Simulation summary

Ag3ZnIn3 [P63/mmc], (0001) surface, 11.1 Å film; PET-OMAD-S (machine-learned potential); surface energy per unit area 0.80 J/m2